First-principles data

| Formula | Space group | Theory | Highest zone-centre vibration of the computed cell [cm⁻¹] | Energy of mixing from Pb3SnS4 and Pb3SnSe4 in the C2/m structure [meV/atom] |
|---|---|---|---|---|
| SnPb₃Se₂S₂ | C2/m, #12 | BEEF-vdW | 187.2 | 7.835 |